DFT results

r2SCAN predicts that Sn_Ga at the Ga core of the 90° Shockley partial dislocation in gallium arsenide in F-43m (Burgers vector 1/6⟨112⟩, line along ⟨110⟩, glide plane (111), core structure: glide set, with the double-period reconstruction, one defect per 16.0 Å of line) has a shortest interatomic distance to Sn at the core in charge state +1 of 2.61 angstrom, a Loewdin partial charge of the tin atom at the dislocation core, for overall defect charge +1 of 0.39 e, a core-centre distance of the minimum-energy site, charge +1 of 2.9 angstrom and an excess Voronoi cell volume in the defect-free core at its preferred segregation site (charge state +1) of 2.7 %.